Crystal	Space group	Case	Functional	Electronic density of states near the Fermi level (within about 0.2 eV) [states/eV per atom]	Spin polarisation near the Fermi level [%]	Maximum spin magnetic moment on a single atom [Bohr magnetons]
Sn2VS2Se4	C2/m, no. 12	two-dimensional (2D) nanosheet, thickness 1 layer	DFT (PBEsol)	0.540	62.14	1.249